In experiments on InP (phase not stated), the band gap is 1.35 eV (p-type layer). According to HSE06, rock-salt InP has a theoretical bandgap of 0.00 eV.
According to WC, rhombohedral KNbO3 in R3m has a median of the optical transition energies of 5.848 eV.
According to HSE06, hexagonal Pd₂Te in No. 194 has a theoretical bandgap of 0.00 eV.
According to PET-OMat-S (machine-learned potential), orthorhombic Au₂FeGa₄Re in No. 25 (1/1 superlattice) has a formation enthalpy of 0.01 eV atom⁻¹.
At the r2SCAN level, hexagonal CuO₂Tl in No. 194 shows a formation enthalpy of -0.68 eV atom⁻¹.
At the HSE06 level, V4Mo2MnFe in Pmm2 shows a theoretical bandgap of 0.00 eV.
At the vdW-DF-cx level, tetragonal Ca₆GeO₂Sn in No. 123 (1/1 superlattice) shows a theoretical bandgap of 0.00 eV.
At the HSE06 level, monoclinic MnPtS₂Se₂ in No. 8 (1/1 superlattice) shows a maximum site-projected spin moment of 3.686 Bohr magnetons.
At the mBEEF level, BaSr2CaIr4 in Pm (2 + 2 superlattice) (remark: doubtful: it includes the strain energy of another functional's geometry) shows a formation enthalpy of -0.22 eV atom⁻¹.
According to r2SCAN, monoclinic Co₂Fe₂IrNi in No. 4 (2/2 superlattice) has a magnetic moment of 1.74 Bohr magnetons per atom.
As measured, CrO2 (rutile, P42/mnm) has a density of 4.89 g/cm³ (X-ray density). According to r2SCAN+rVV10, rhombohedral CrO₂ in No. 160 has a lattice constant a of 2.609 angstrom, a unit-cell parameter c of 14.45 angstrom, a density ρ of 4.913 g/cc, an average nearest-neighbour interatomic distance of 1.897 angstrom and an avg. distance from Cr to its 6 NNs of 1.897 angstrom.
According to rVV10, a two-dimensional structure of PbSeTeZn (180°-twisted bilayer, Se-on-Te stacking) has an interlayer binding energy of the bilayer of 0.215 J/m^2.